Calculated properties

MnSbS2Br in C2/m
functional: r2SCAN+U+rVV10
maximum local magnetic moment: 4.47 μ_B
saturation magnetization: 0.00 T
energetic preference for ferromagnetism over the lowest-lying alternative ordering: -13 meV per magnetic atom

Be3Al2Ge3As8 in I-43m
functional: PBEsol
compression modulus: 72 GPa

NbRbTe2 in P6_3/mmc
functional: r2SCAN+rVV10
magnetization M: 0.00 μB per atom

Zr15YO12N13 in R3
functional: r2SCAN
shear elastic modulus: 96 GPa
Young's modulus (Y): 248 GPa